First-principles data

Calculations on Y substituting for Si in β-Si3N4 (charge -2, spin 1/2, about Cs symmetry, nucleus: Si with 4 N at 1.70 to 1.74 Å, 5.29 Å from the atom with the most spin, mean of 2 alike) with r2SCAN on HSE06 geometries (remark: this charge is never the stable one; the isotropic part lacks core polarization) yield a ²⁹Si isotropic hyperfine coupling constant of -9.88 MHz and an axial component b of the ²⁹Si hyperfine tensor (A∥ = a + 2b) of -0.82 MHz. With HSE06 hybrid DFT, we obtain for an interstitial Zr atom in diamond cubic Si (charge +2, spin 1, about C3v symmetry, nucleus: Si with 4 Si at 2.34 to 2.46 Å and 1 Zr at 2.85 Å, 2.85 Å from the atom with the most spin, mean of 3 alike) (remark: the isotropic part lacks core polarization) a ²⁹Si isotropic hyperfine coupling constant of -5.10 MHz and an axial component b of the ²⁹Si hyperfine tensor (A∥ = a + 2b) of -6.70 MHz. Calculations on a pair made of a missing Si atom and an interstitial Li atom in alpha-quartz SiO2 (No. 154) (charge -2, spin 1/2, about C1 symmetry, nucleus: Si with 4 O at 1.59 to 1.65 Å, 3.59 Å from the atom with the most spin) with PBEsol on HSE06 geometries (remark: HSE06, which gave the structure, may spread the hole too far; the isotropic part lacks core polarization) yield a ²⁹Si isotropic hyperfine coupling constant of 1.17 MHz and an axial component b of the ²⁹Si hyperfine tensor (A∥ = a + 2b) of -3.61 MHz. With r2SCAN on HSE06 geometries, we obtain for a pair made of a missing Si atom and an interstitial H atom in 3C-SiC (3C polytype, charge 0, spin 3/2, about C3v symmetry, nucleus: Si with 4 C at 1.88 to 1.89 Å, 4.61 Å from the atom with the most spin, mean of 3 alike) (remark: a state with opposed spins is lower; not HSE06's ground state; the isotropic part lacks core polarization) a ²⁹Si isotropic hyperfine coupling constant of -2.22 MHz and an axial component b of the ²⁹Si hyperfine tensor (A∥ = a + 2b) of -0.50 MHz.